Calculations on orthorhombic Nb3N (100) (space group Pnma, no. 62) (8.2 Å film) with r2SCAN+SOC yield a work function φ of 3.62 eV.

With DFT (LDA), we obtain for hexagonal NbIrCo (space group P63/mmc, no. 194) a lowest ω_opt(Γ) (< 0 if imaginary) of 110.8 cm^-1.